DFT results

crystal	system	method	remark	standard deviation of the whole ESR pattern from In, Ga and H hyperfine splittings [mT]	standard deviation of the whole ESR pattern from In, Ga and H hyperfine splittings (without the nucleus that adds most) [mT]	participation ratio of the spin (as a share of a cell of about 170 atoms)
InGaZnO4 in the amorphous phase	O vacancy holding two H (charge +1; as two H on metals; the missing O was bonded to 2 In, 1 Ga and 1 Zn; nearest metals Ga at 2.1 Å, In at 2.2 Å, Zn at 2.3 Å, In at 2.5 Å and Zn at 3.2 Å)	HSE06 on r²SCAN geometries	not checked against measurements; a learned potential made the glass; the structure isn't a minimum in HSE06; this form is never the stable one in HSE06	17.4	8.5	0.034